chalcopyrite MgSiP2 (I-42d) | ensemble Monte Carlo (on r²SCAN's valleys corrected by HSE06) | drop in electron drift velocity from its peak to its value at twice the peak field at 600 K 15 % | electron peak velocity v_peak at 600 K 0.98 10⁷ cm/s | field required for 90% of maximum electron velocity at 600 K 75 kV/cm | electron mobility parallel to the electric field at 600 K (Monte Carlo) 160 cm2/V·s | mean electron energy ⟨E⟩ (F = 100 kV/cm, T = 600 K) 0.272 eV | transient electron drift velocity averaged over the initial 50 nm at 100 kV/cm and 600 K 1.04 10⁷ cm/s